Calculations on Nb on Zr's site next to Sr on Zr's site in monoclinic ZrO2 (P21/c) (charge -2, spin 1/2, about C1 symmetry, nucleus: Nb with 7 O at 1.94 to 2.29 Å, part of the defect and with the most spin) with r2SCAN on HSE06 geometries (remark: transition-metal guests' couplings missed their lab check; much of the isotropic part may be the PAW potential's error; the PAW potential put a test molecule's isotropic part far off; the orbital term is left out, and may be large; in a test radical the isotropic part was over 25% off the all-electron value) yield a ⁹³Nb Fermi contact hyperfine coupling a_iso of -270 MHz.